First-principles data

| Crystal | Symmetry | Case | Method | Remark | Electron band mass [m_e] | measured |
|---|---|---|---|---|---|---|
| ScBa2NbO6 | P4/mmm | +3% biaxial strain in the (001) plane | PBE | doubtful | 0.48 | - |
| In4Ga2Se5S | - | two-dimensional crystal, +1.5% biaxial strain in its plane | PBEsol | - | 0.17 | - |
| Li2GeTeO6 | R3 | -1% biaxial strain in the (0001) plane | PBE | - | 0.54 | - |
| K2SeBr6 (potassium hexabromoselenate) | Fm-3m | +2% uniaxial strain along [110], other dimensions held | LDA | doubtful | 0.27 | - |
| InB3N3P | Pmm2 | - | r2SCAN+D3(BJ) | doubtful | 0.59 | - |
| ordered Hf0.25Ti0.75O2 | Cm | -2% biaxial strain in the (100) plane | GFN1-xTB (tight binding) | doubtful | 5.31 | - |
| Sn2BiTaO6 | Pmm2 | - | LAK | - | 0.67 | - |
| 6H-ZnS | P63mc | -4.5% biaxial strain in the (0001) plane, other dimensions held | GLLB-SC | - | 0.21 | unstrained ZnS (phase not stated): electron mass = 0.28 m_e (at Γ) |
| α-cesium antimony chloride | P321 | -1.5% biaxial strain in the (11-20) plane | PBE | - | 1.02 | - |
| Al3B5N8 | Cm | -1% uniaxial strain along [100] | PBEsol+D3(BJ) | - | 0.40 | - |
| ordered GeS0.125Se0.875 | Cm | - | rev-vdW-DF2 | - | 0.24 | - |
| ZrBr4 (zirconium tetrabromide) | P2/c | - | rev-vdW-DF2 | doubtful: the k-points may have missed a band edge, or a crossing of bands | 2.98 | - |
| KLiO | I4/mmm | - | PBEsol | - | 0.49 | - |
| Al3PAs2 | Imm2 | -1.5% uniaxial strain along [010], other dimensions held | PBEsol | doubtful | 0.31 | - |
| NaLuS2 (sodium lutetium sulfide) | R-3m | - | LDA | - | 0.46 | - |
| MgCd5S6 | P31m | - | GLLB-SC | - | 0.21 | - |